Calculated properties

When AlBNP (Pmc21, orthorhombic) (+3% biaxial strain in the (100) plane) is calculated with PBE0, the calculated band gap E_g is 2.17 eV.
As measured, unstrained HfO2 (phase not stated) has a band gap of 5.68 eV (approximate value). We ran HLE17 on t-hafnia (+4.5% uniaxial strain along [001], other dimensions held) and found that its calculated band gap E_g is 4.98 eV.
When Ta2GaC MAX phase (P63/mmc, hexagonal) (-2.4% biaxial strain in the (0001) plane) is calculated with HISS+SOC, the calculated band gap E_g is 0.00 eV.
When Y3TiO (Pm-3m, cubic) is calculated with DFT (r2SCAN), the calculated band gap E_g is 0.00 eV.